Simulation summary

Task: estimate the harmonic transition-state theory on RPBE//rev-vdW-DF2 result for the reaction Ru(EtCp)2* → Ru(cyclo[C(CH2CH3)CCHCHCH])(EtCp)* + H* on Ru(10-15) precovered with 11.8 H per nm² (slab cell with a surface area of 1.69 nm²) (remark: may be too fast, as any rise to the separated fragments isn't counted).
Answer: log₁₀ of the reaction probability per gas-surface collision at 300 °C, without blocking by the layer -27.4

Q: What does harmonic transition-state theory on r²SCAN+rVV10//rev-vdW-DF2 give for the reaction CH3CH2I* → CH2CH2I* + H* on Ir(111) precovered with 1.9 hfac per nm² (1.61 nm² cell, hfac: hexafluoroacetylacetonate) (remark: the same calculation in rev-vdW-DF2 missed its lab check on clean surfaces' barriers; any barrier to entering the layer is left out)?
A: The log₁₀ of the reaction probability per gas-surface collision at 300 °C, without blocking by the layer is 0.0.

Task: estimate the harmonic transition-state theory on optB88-vdW//rev-vdW-DF2 result for the reaction HCOOH* → HCOO* + H* on Mo(321) precovered with 1.2 PhEt per nm² (1.67 nm² cell, PhEt: ethylbenzene) (remark: the same calculation in rev-vdW-DF2 missed its lab check on clean surfaces' barriers; any barrier to entering the layer is left out).
Answer: log₁₀ of the reaction probability per gas-surface collision at 300 °C, without blocking by the layer 0.0